Calculated properties

formula; space group; system; theory; surface energy σ [J/m2]
SrAg2SiS4; I222; (010) surface; r2SCAN+rVV10; 0.47
VCeO₃; Pnma, #62; (100) surface; r2SCAN meta-GGA; 1.39
ZnKSb; P6̄m2, #187; (112̄2) surface; r2SCAN meta-GGA; 0.40
Sn₆Zn₃Ca₂; Cmcm, #63; (010) surface; r2SCAN meta-GGA; 0.52
C₄N₄Te; P2₁2₁2₁, #19; (001) surface; r2SCAN+rVV10; 0.15
Ga₄Ir₂Mn; R3̄m, #166; (011̄2) surface; r2SCAN meta-GGA; 1.27
NiB; Cmcm; (110) surface, no spin; r2SCAN meta-GGA; 2.05
Ni₂GdB₂; I4/mmm, #139; (112) surface; r2SCAN meta-GGA; 1.85